DFT results

Ge8SSe4Te3 (Pm)
functional: SCAN
me*: 0.26 m_0

InAu7O4 (C2/m), biaxially strained by +3% in the (100) plane, cell otherwise fixed
functional: GGA-PBE
me*: 0.76 m_0

In2Si2O7 (C2/m), (001) plane strained biaxially by -1%
functional: GGA-PBE
me*: 0.34 m_0

Sr2LaRuO6 (R-3), (11-20) plane strained biaxially by +3%
functional: LAK
remark: doubtful
me*: 0.97 m_0

BiSeS (C2/m)
functional: optB88-vdW
me*: 0.26 m_0

ordered Cd0.5Zn0.5Te (R3m), (0001) plane strained biaxially by -2.4%
functional: PBE+D3
me*: 0.07 m_0

SrCaTi2O6 (Cmcm)
functional: PBEsol+U
remark: doubtful
me*: 0.76 m_0

Tl2ZnBr4 (P2_1)
functional: GGA-PBE
me*: 0.91 m_0